Simulation summary

Task: estimate the ωB97X-D3(BJ) result for gaseous TeMe(NiPr2)⁺ (doublet, cation of: (diisopropylamido)(methyl)tellurium) (remark: the ion is at best metastable).
Answer: zero-point energy 6.363 eV

Q: What does ωB97X-D3(BJ) give for gaseous Ni(OH)(hfac)⁺ (doublet, cation of: (hexafluoroacetylacetonato)(hydroxo)nickel) (remark: a ground state's spin is unsure)?
A: The zero-point energy is 2.157 eV.